formula, space group, system, theory, remark, result
cubic BAs, F-43m, "O on As's site, with the pure elements as reservoirs", DFT-HSE06, not checked against measurements, "defect formation enthalpy with the Fermi energy at midgap 1.32 eV; ground-state defect charge for E_F − E_V = E_g/2 0.00 e; formation energy (charge +1, Fermi level at VBM) 0.88 eV; formation energy (charge 0, Fermi level at VBM) 1.32 eV; formation energy (charge -1, Fermi level at VBM) 2.46 eV"
beta-ZrF4 (100), -, "reaction Zr(OCH3)4* → Zr vacancy + Zr(OCH3)4(g) at a top Zr atom (originally bonded to 6 F), in-plane supercell area: 1.54 nm2", rev-vdW-DF2//r2SCAN+rVV10, not checked against measurements; a state may be metastable, energy required for desorption of the etch product 3.21 eV
reaction intermediate for cleavage of the Si–N bond in Si(OH)3-NHSi(CH3)3 (SiCN cluster model) by H3PO4 in aqueous solution, -, "3 further explicit waters, etchant at 1 mol/L, associative path; at this point: adduct", B3LYP-D4/C-PCM, -, Si–N_LG distance (LG: leaving group) 1.947 Å
Ni(CH2CHCH2)(ads) → Ni(CH2CCH2)(ads) + H(ads) on Si-terminated NiSi2(111), -, -, rev-vdW-DF2, "this method missed its lab check; the barrier may be too low, as DFT didn't follow the whole path", "E_TS − E_IS, with the adsorbed reactant as initial state 1.73 eV"
the gas-phase dissociation RuO(OH) → Ru(OH) + O, -, -, B2GP-PLYP-D3(BJ)//ωB97X-D3(BJ), not checked against measurements; a ground state's spin is unsure, D_0 5.54 eV
clean (0001) surface of ruthenium, -, "reaction Hf(NMe2)4 → C8H23HfN4* + H* (by C-H scission; Hf(NMe2)4 = tetrakis(dimethylamido)hafnium) at a full inhibitor layer of C6H6 (bound by C6H6 → C6H6*; 2.5 per nm²), less one molecule per cell,, 1.57 nm² periodic slab model", r2SCAN+rVV10, "not checked against measurements; no path to this product was searched; the inhibitors move aside, over an unknown barrier", "reaction energy to the adsorbed products, relative to the separated reactants -1.65 eV"
"dissociative electron ionisation of an isolated WO2(NH2) molecule into WO(NH2)⁺, atomic oxygen and 2 outgoing electrons", -, -, PBE0-D3(BJ)//ωB97X-D3(BJ), not checked against measurements; a ground state's spin is unsure, thermochemical threshold at 0 K 14.99 eV
clean (111) surface of copper, -, "reaction TaCl5 → TaCl4* + Cl* at a full inhibitor layer of butanethiol (bound by BuSH → C4H9S* + ½ H2; 6.1 per nm²), less one molecule per cell,, 10 Pa gas pressure, 1.48 nm² cell", transition-state theory on r2SCAN+rVV10, not checked against measurements; with estimated vibrations, log10 of the frequency factor for reaction of the adsorbed molecule in s⁻¹ at 400 °C 12.8; base-10 logarithm of the unimolecular rate constant from the adsorbed state in s⁻¹ at 400 °C 5.9
the reaction CH3NHCH2CH2N(CH3)CH3* → CH3N(CH3)CH2CH2NCH3* + H* on Si-terminated CoSi2(111), -, -, optB88-vdW//rev-vdW-DF2, the same calculation in rev-vdW-DF2 missed its lab check, "E_TS − E_IS, with the adsorbed reactant as initial state 0.80 eV; transition-state energy relative to the gas-phase reactant -0.99 eV"
nickel monoaluminide, "Pm-3m, cubic", Mn_Ni center, RPBE, it's magnetic in only some functionals, "m_loc(Mn defect), sign relative to the total moment of the cell 2.46 Bohr magnetons"
amorphous InGaZnO4, -, "Zn atom (with a share of the trapped electrons; neighbours O at 2.02, 2.04 and 2.05 Å; nearest metal In at 2.52 Å; 3.48 Å from the defect) at interstitial H (charge -1; as a hydroxyl; nearest metals Zn at 2.6 Å, Ga at 2.7 Å, In at 2.7 Å, Zn at 2.8 Å and Ga at 2.8 Å)", r2SCAN ΔSCF, "not checked against measurements; a learned potential made the glass; metals trap two of the electrons, and in HSE06 such forms are almost never as stable as charge +1; without the cell's charged background, about 0.2 eV higher per unit of positive charge", "Zn 2p chemical shift in binding energy, referenced to the average of all Zn sites in the defect-free film 0.23 eV"
the aqueous cleavage of the Si-N bond of Si(NH2)3-NHSi(CH3)3 (a cluster model of SiCN) by F⁻, -, "3 further explicit waters, etchant at 1 mol/L, associative path", LC-ωPBE-D3(BJ)/SMD//B3LYP-D4, this method missed its lab check, "ΔG_RC relative to isolated reactants (T = 25 °C) 29.4 kJ/mol; G_rel of the 1st TS (forming Si–F bond, 25 °C, zero at separated reactants) 79.7 kJ/mol; Gibbs energy change from the separated reactants to the first intermediate (adduct) at 25 °C 60.0 kJ/mol; Gibbs free energy of the second transition state (H transfer) relative to the separated reactants at 25 °C 80.8 kJ/mol; relative free energy at 25 °C of the adduct formed as the second intermediate, with the sum of the isolated reactants set to zero 72.3 kJ/mol; Gibbs free energy change from the isolated reactants to transition state 3 (silicon–nitrogen bond scission) at 25 °C 88.3 kJ/mol"
hydrogen–boron neutral-atom pair in isolation, -, lowest-energy spin-unrestricted solution found, scalar-relativistic ωB97M-V, unlike r2SCAN's, N_α − N_β at R = 0.2 Å 0.00
"H3PO4-assisted SiF3-N(SiH3)2 + H2O reaction (aqueous Si–N cleavage, silicon nitride cluster model)", -, "1 M etchant, 3 more waters treated explicitly, associative channel", ωB97M-V/SMD//B3LYP-D4, this method missed its lab check, "relative electronic energy of the pre-reactive complex (separated reactants set to zero) -37.1 kJ/mol; ΔE_elec of TS1 (Si-O formation) vs. separated reactants -24.5 kJ/mol; relative electronic energy of the first intermediate (adduct, separated reactants = 0) -48.6 kJ/mol; electronic energy of the second saddle point (2 H transferred) relative to the separated-reactant asymptote -37.6 kJ/mol; INT2 (adduct) electronic energy relative to infinitely separated reactants -45.7 kJ/mol; electronic energy of the third saddle point (H transfer) relative to the separated-reactant limit -29.2 kJ/mol"
"single Co atom adsorbed at an A-type, square-microfaceted step of Al(111)", -, -, r2SCAN+rVV10, "the adatom is metastable, as it's lower once it enters or rearranges the surface", minimum Al distance at the step's foot 2.23 Å; absolute Hirshfeld spin moment at the foot of the step 0.00 Bohr magnetons
Si atom occupying an Ti site in amorphous Ti38B25N37, -, average over sites, DFT-r2SCAN, not checked against measurements; a learned potential made the glass; some hops don't start from their lowest state; sites were chosen for an easy hop of the host's atom, "E_b(solute–V_Ti), neighbouring pair, positive for attraction 0.32 eV; vacancy exchange barrier with a neighboring Ti vacancy 1.03 eV; ΔE_a vs Ti self-diffusion, vacancy hop (barrier difference − binding) -0.49 eV"
wurtzite gallium(III) nitride, "P6_3mc, hexagonal", "Zn_i center, +2 charge state, 1 × 10²⁰ defects per cm³, excluding scattering by free carriers, isotropic average", r2SCAN + T-matrix and Boltzmann transport, this method missed its lab check on dopants that give free carriers; the defect's scattering is probably a little low, LTC at 300 K with a 20 nm boundary MFP 14.2 W m-1 K-1; LTC at 300 K with a 100 nm boundary MFP 28.0 W m-1 K-1; LTC at 300 K with a 1000 nm boundary MFP 51.4 W m-1 K-1
tantalum disilicide, "P6_222, hexagonal", "vacancy-mediated migration of Co, substitutional on the Ta site, paired with V_Ta", DFT-r2SCAN, this method missed its lab check; an upper bound; a lower path may be missing, extrinsic diffusion activation energy (fixed vacancy concentration) 5.19 eV
"cleavage of hydrogen from surface-bound CHOH, with COH and H both staying adsorbed, on tetragonal MoSi2(112) terminated by silicon", -, -, optB88-vdW//rev-vdW-DF2, the same calculation in rev-vdW-DF2 missed its lab check; the surface itself rearranges, "E_TS − E_IS, with the adsorbed reactant as initial state 1.13 eV"
monoclinic NbTe2, C2/m, "r2SCAN structure, axes b < c < a", PBEsol + Boltzmann transport with a constant mean free path, "not checked against measurements; without dispersion, so weakly bound layers or chains may lie too far apart", "three-axis average of the transverse orbital MR at a field-mean free path product of 100 T nm 3.6 %; three-axis average of the transverse orbital MR at a field-mean free path product of 1000 T nm 68 %; orbital Δρ/ρ (B ∥ I, three-axis average, Bℓ = 100 T nm) 2.2 %; orbital Δρ/ρ (B ∥ I, three-axis average, Bℓ = 1000 T nm) 36 %"
aluminum nitride, "P6_3mc, hexagonal", "ordered Cd-for-Al substitution (1 per 8 Al sites), wurtzite, charge-neutral Al7CdN8 supercell, space group P3m1, (10-10)[-12-10] shear, other stress components relaxed", DFT-r2SCAN, -, shear component of the Cauchy stress at an imposed shear strain of 1.4% 1.11 GPa; shear component of the Cauchy stress at an imposed shear strain of 3.5% 2.91 GPa; shear component of the Cauchy stress at an imposed shear strain of 7% 6.08 GPa; shear component of the Cauchy stress at an imposed shear strain of 10.5% 9.19 GPa; shear component of the Cauchy stress at an imposed shear strain of 14% 12.0 GPa; shear component of the Cauchy stress at an imposed shear strain of 17.5% 14.2 GPa
clean m-HfO2(001), -, "surface Hf atom (bonded to 4 O, and to O of the adsorbate; 0.8 Å below the adsorbate-free surface's top heavy atom) beside intact adsorbed acetylacetone (enol), surface coverage 0.95 nm⁻²", r2SCAN ΔSCF on r2SCAN+rVV10 geometries, "its lab check passed, but had no case like this; the surface is metastable, as it has a lower form; at best metastable, as a reacted form is lower; a bond of the surface opens; less sure for a transition metal in a compound", E_B(Hf 4f7/2) − E_B(substrate Hf 4f7/2) -0.25 eV; initial-state component of the Hf 4f7/2 binding energy shift with respect to the substrate line -0.44 eV; screening component of the substrate-referenced hafnium 4f7/2 binding-energy shift 0.19 eV
"dried amorphous SiO2, with strained, exposed Si and 1.4 free OH per nm²", -, "F atom (in F5W; bonded to W; one of 5 alike) of reacted WF6 (split into F5W (on O) and F (on Si)), coverage 0.69 per nm²", HSE06 ΔSCF on r2SCAN+rVV10 geometries, "not checked against measurements; one small patch, and a learned potential made the glass; the surface is metastable, as it has a lower form; other products may be lower; less sure, as electrons probably drifted into a level that the hole pulls down", F 1s CLS vs. W-bonded F in gas-phase WF6 -1.36 eV
W(110)/wz-AlN(0001)/W(110) heterostructure under short-circuit conditions, -, "12 cation planes thick, bcc W strained to fit the film, abrupt single-domain model, at the interface that the polarization points away from", r2SCAN+rVV10, not checked against measurements, "areal density of N(film)–W(electrode) contacts 21.6 per nm²; shortest distance from a film nitrogen atom to an electrode tungsten atom 2.15 Å; average N–W contact length (N in the film, W in the electrode) 2.39 Å; areal density of Al(film)–W(electrode) contacts 24.0 per nm²; shortest distance from a film aluminum atom to an electrode tungsten atom 2.73 Å; average Al–W contact length (Al in the film, W in the electrode) 3.00 Å"